Simulation summary

DFT (r2SCAN) run on amorphous InGaZnO₄ (a-InGaZnO₄), O atom (bonded to 2 In, 1 Ga and 1 Zn; 3.19 Å from the defect) at an O vacancy (charge 0; the missing O was bonded to 2 Ga and 1 Zn; nearest metals Ga at 1.3 Å, Zn at 1.9 Å, Ga at 2.5 Å, Ga at 3.1 Å and Zn at 3.4 Å) (remark: such values missed their lab check; a learned potential made the glass) finished: quadrupole coupling C_Q of ¹⁷O = 2.09 MHz, field-gradient asymmetry η = 0.74